Calculated properties

* CsAg(NO3)F (P-6m2): DFT (r2SCAN) ΔE_f -1.1 eV per atom
* ordered Sc0.25Ga0.75N (P3m1): DFT (r2SCAN) ΔE_f -0.9 eV per atom